Sn2ScSbSe5 (P3m1) was studied in rVV10, where its D_calc equals 5.394 g/cm³, its mean nearest-neighbour distance equals 2.859 angstrom, its unit cell dimension a equals 4.127 angstrom, its c-axis length equals 16.68 angstrom and its Sn–neighbour distance averaged over the 6 closest atoms equals 3.028 angstrom.
Within PBE+D3(BJ), 1T-VTe2 is found to have a N(E) within ~0.2 eV of EF of 0.667 states/eV per atom, a mean carrier speed at the Fermi energy of 3.223 10⁵ m/s, a DOS spin polarization near EF of 3.27 % and a highest spin moment of any atom of 0.732 μ_B.